Calculated properties

DFT-r2SCAN run on Ru3P2 in P-3m1, #164 finished: lattice constant a = 3.791 Å, lattice constant c = 5.526 Å, density = 8.815 g/cm³, mean distance to the nearest neighbour = 2.319 Å, mean distance from P to its 7 nearest neighbours = 2.398 Å